With LDA, we obtain for a neutral Se vacancy (next to 1 Ti and 2 Zr) in a sheet of ZrTiSe2Te2 (36-atom cell, from the pure elements) (remark: doubtful: it includes the strain energy of another functional's geometry) a formation energy E_f of 2.97 eV.
Calculations on the C_{i} (q = 0) defect in B1 InN (32-atom cell, N-rich) with PBEsol yield a formation energy E_f of 3.98 eV.